formula & functional & remark & d$_{min}$(I–Ti), adsorbate I to surface Ti [angstrom] & d$_{min}$(Si–Ti), adsorbate Si to surface Ti [angstrom] & shortest Si_ads–Si_surf distance [angstrom] & d$_{min}$(C–Ti), adsorbate C to surface Ti [angstrom] & d$_{min}$(C–Si), adsorbate C to surface Si [angstrom] & d(I–Si) in the adsorbate [angstrom] \\
\hline
cyclo-CH(SiI)CHCHCHCH adsorbed on the Si/Ti-terminated Ti$_{5}$Si$_{3}$(0001) surface & rev-vdW-DF2 & the program warned about an electronic state; some starts fell apart, so it may be short-lived & 2.87 & 2.41 & 2.52 & 2.05 & 2.13 & 2.81 \\